Computed values

AM05 gives orthorhombic Zr2Sn (space group Cmmm) a density of states within about 0.2 eV of the Fermi energy of 0.795 states/eV per atom.
r²SCAN+D3(BJ) predicts that monoclinic Ir2RhP3I5Cl (space group Cm) (remark: doubtful: the gap is so narrow that the bands may be inverted) has an electron effective mass of 0.44 mₑ.
MACE-MPA-0 (machine-learned potential) gives orthorhombic TaW4Mo (space group Cmm2) a wavenumber of the lowest-lying optical phonon at the Brillouin zone centre (negative if imaginary) of 60.71 cm⁻¹.
HSE12s gives CaBeSi (space group F-43m) (remark: without LO-TO splitting) a highest optical phonon frequency at Γ of 357 cm⁻¹.
MACE-MPA-0 (machine-learned potential) gives orthorhombic Pt4AgTiCu4 (space group Pmmm) a polycrystalline shear modulus in the Voigt-Reuss-Hill approximation of 60.96 GPa, an isotropic Young's modulus in the Voigt–Reuss–Hill (VRH) scheme of 162.3 GPa, a maximum zone-centre phonon frequency ω_max of the modelled cell of 232.4 cm⁻¹, a mixing enthalpy with respect to Pmmm Pt4AgCu5 and Pmmm Pt4AgTi5 of -118.4 meV atom⁻¹, a Poisson's ratio (Hill) of 0.331 and an isotropic aggregate VP of 4.197 km/s.
DFT-HSE06 predicts that BaSb2O6 (space group P4/mmm) (-2% biaxial strain in the (001) plane) (remark: without LO-TO splitting) has a highest optical phonon frequency at Γ of 947 cm⁻¹.
DFT-PBEsol predicts that fluorite-type PtAl2 (-2.4% [111] uniaxial strain) has a wavenumber of the lowest-lying optical phonon at the Brillouin zone centre (negative if imaginary) of 239.1 cm⁻¹.
DFT (LDA) predicts that B2PSb (space group R3m) has a calculated direct band gap of 1.735 eV.
DFT-HSE06 gives hexagonal Mo2Ru3Ni (space group P-6m2) (under +4.5% shear between [11-20] and [1-100]) (remark: doubtful) a strain energy Es of 10.43 meV atom⁻¹ and a σ_shear of 5.185 GPa.
DFT-HSE06 gives tetragonal LaTaO4 (space group I4_1/a) (under biaxial strain of +2.4% in the (001) plane) a calculated energy gap of 6.30 eV.
DFT-PBEsol gives monoclinic HfRuTi2N2 (space group Pm) an atomic volume of 12.3 Å3/atom.
DFT (LDA) gives HfRu2Al (space group R-3m) (remark: doubtful: it includes the strain energy of another functional's geometry) a ΔHf of -0.74 eV/atom.
optB88-vdW predicts that orthorhombic Hf2Ta2CN (space group Cmmm) has a density of states within about 0.2 eV of the Fermi energy of 0.428 states/eV per atom.
DFT-r2SCAN gives trigonal Ga4NP2Sb (space group P3m1) (+1% [1-100] uniaxial strain) an a-axis length of 3.829 Å, a lattice parameter c of 12.66 Å, a density of 4.965 g/cm³, a nearest-neighbor distance averaged over all atoms of 2.242 Å, a minimum first-shell distance around N of 1.947 Å and a maximum distance from N to its first-shell neighbors of 1.947 Å.
MACE-MPA-0 (machine-learned potential) predicts that hexagonal MoRu3 (space group P6_3/mmc) has a wavenumber of the lowest-lying optical phonon at the Brillouin zone centre (negative if imaginary) of 112.0 cm⁻¹.
vdW-DF-cx predicts that tetragonal Rb4TeSe (space group P4/mmm) (remark: without LO-TO splitting) has a highest optical phonon frequency at Γ of 107 cm⁻¹.
DFT-r2SCAN predicts that rhombohedral Cs3Li3Bi2 (space group R-3m) has an electron effective mass of 0.18 mₑ.
DFT-PBEsol predicts that cubic Pd7Hg (space group Fm-3m) (remark: without LO-TO splitting) has a highest optical phonon frequency at Γ of 222 cm⁻¹.
PET-OMAD-S (machine-learned potential) gives In3Ga2AsSb4 (space group R3m) (-0.75% uniaxial strain along [0001]) a strain energy Es of 0.382 meV atom⁻¹ and a uniaxial stress (+ tensile, − compressive) of -0.543 GPa.
SevenNet-l3i5 (machine-learned potential) gives trigonal Zn2LaAs2 (space group P-3m1) a polycrystalline shear modulus in the Voigt-Reuss-Hill approximation of 24.54 GPa, an isotropic Young's modulus in the Voigt–Reuss–Hill (VRH) scheme of 65.47 GPa, a single-crystal elastic constant C11 of 103.0 GPa, a single-crystal elastic constant C12 of 44.91 GPa, a single-crystal elastic constant C13 of 49.47 GPa and a single-crystal elastic constant C33 of 97.82 GPa.
HISS+SOC gives rhombohedral Y2IrNi3 (space group R-3m) a calculated energy gap of 0.00 eV.
HISS predicts that monoclinic Mo3WO12 (space group Cm) (under biaxial strain of +2.4% in the (001) plane, other dimensions fixed) has a calculated direct band gap of 3.403 eV.
DFT-HSE06 gives rhombohedral ScIn3AlN5 (space group R3m) (+3% [1-100] uniaxial strain) an atomic volume of 14.4 Å3/atom.
DFT-PBEsol predicts that cubic TaPtIn (space group F-43m) has a K0 of 177 GPa.